Calculated properties

MgAl2Se4 (space group I-42m, no. 121) by HSE → calculated VBM–CBM gap 3.09 eV
CdGa2GeO6 (space group P-3m1), on the lattice of CdGa2SnO6 by DFT-LDA → calculated VBM–CBM gap 0.00 eV